single cobalt adatom at a close-packed step of Rh(100); r2SCAN+rVV10 (remark: the program warned about an electronic state; the slab's magnetism may be an artefact); adsorption energy difference between the foot of the step and the terrace (step minus terrace, negative if the step is favored): -0.320 eV
isolated Sb adatom at the B-type step (triangular microfacet) on Al(111); r2SCAN+rVV10; adsorption energy difference between the foot of the step and the terrace (step minus terrace, negative if the step is favored): -0.346 eV
isolated Pd adatom at the B-type step (triangular microfacet) on Ru(0001); r2SCAN+rVV10 (remark: the program warned about an electronic state; the slab's magnetism may be an artefact); adsorption energy difference between the foot of the step and the terrace (step minus terrace, negative if the step is favored): -0.676 eV